First-principles data

* AsP, point defect Ge_As in a sheet, 1 in 24: GAM theoretical widest gap near the Fermi level 1.330 eV, theoretical gap between filled and empty levels 0.000 eV
* NiTbMg (Cmcm, orthorhombic), (001) facet, 7.9 Å film: SevenNet-0 (machine-learned potential) surface energy 0.89 J/m2
* CeTeCl (P4/nmm): DFT (r2SCAN) net moment 0.33 μB/atom
* Bi2Rh3S2 (I213, cubic), neutral point defect H_i, 28-atom cell, from the pure elements: DFT (r2SCAN) defect formation energy 0.43 eV
* Mn2WSi (Fm-3m, cubic), point defect Mo_W, 1 in 8: DFT (PBEsol) substitution energy 0.02 eV
* ordered HgS0.25Se0.75 (Amm2, orthorhombic): DFT (r2SCAN) shear modulus (Hill average) 13.45 GPa, Young's modulus (Hill average) 37.13 GPa, Poisson's ratio (Hill average) 0.380, longitudinal speed of sound in a polycrystal 3.002 km/s, transverse speed of sound in a polycrystal 1.319 km/s, elastic Debye temperature 144.7 K
* Zn3NiPt (C2/c, monoclinic), (010) facet, 13.6 Å film: DFT (LDA) density of states within about 0.2 eV of the Fermi level 0.310 states/eV per atom
* Pb5SnTe6 (P-3m1), Bi substituting for Pb (site 1 of 3), 1 in 15: DFT (r2SCAN) (remark: doubtful) substitution energy 1.25 eV